First-principles data

DFT (LDA) predicts that Li7Sb (P-6m2) has a calculated energy gap of 0.00 eV.
When Cu2ZnGeS4 (I-4) is measured, the optical gap is 1.85 eV (kesterite, powder, 298 K, direct-transition Tauc plot, synthesized with 5% sulfur excess, diffuse reflectance). GLLB-SC predicts that kesterite Cu2ZnGeS4 (I-4) has a calculated energy gap of 1.93 eV.
DFT (LDA) predicts that WSTe (R3m, no. 160) (-1.5% biaxial (0001) strain at constant perpendicular cell length) has a calculated energy gap of 0.61 eV.
PBEsol+D3(BJ) gives CdSnPAs (I212121, no. 24) (remark: doubtful: the gap is so narrow that the bands may be crossed or inverted) a calculated energy gap of 0.08 eV.